At the PBEsol level, Na2TeCl4Br2 [I4/mmm] (remark: doubtful) shows a hole mass (harmonic mean over directions) of 1.387 m_e.

At the LDA level, Mg2 Pb2 S1 Se3 [P4mm] ((110) biaxial strain, ε∥ = +3%, ε⊥ = 0) shows a hole mass (harmonic mean over directions) of 0.262 m_e, an energy relative to the unstrained cell of 18.47 meV/atom and a mean in-plane stress, positive in tension of 3.775 GPa.